GeC (P3m1, #156), at p = 2 GPa by HSE -> volumetric change -0.993 %
CaCrRh2 (P4/mmm), at 9 GPa by GGA-PBEsol -> volumetric change -5.942 %
Ir3Co4Rh (P4mm), at 3 GPa by r²SCAN -> volumetric change -1.087 %
FeRu4In5 (P4/mmm, #123), at p = 10 GPa by GGA-PBEsol -> volumetric change -5.155 %
MgB2GeO6 (R-3, #148), at p = 2 GPa by HSE -> volumetric change -1.196 %
MoAlO2 (R-3m, #166), at p = 8 GPa by r²SCAN -> volumetric change -3.426 %
BaNiCl6 (R-3m, #166), at p = 2 GPa by r²SCAN -> volumetric change -6.130 %
Sc3TeS2 (P-3m1, #164), at p = 2 GPa by r²SCAN+D3(BJ) -> volumetric change -3.279 %
La2NiSnO6 (P4/mmm, #123), at p = 1.5 GPa by r²SCAN -> volumetric change -0.836 %
Nb2Mo2CN3 (P3m1, #156), at p = 4.5 GPa by r²SCAN -> volumetric change -1.333 %
Ba5YC6 (C2/m, #12), at p = 3 GPa by GGA-PBEsol -> volumetric change -5.473 %
BaMgSeSO8 (R3), at 7.5 GPa by HSE -> volumetric change -10.88 %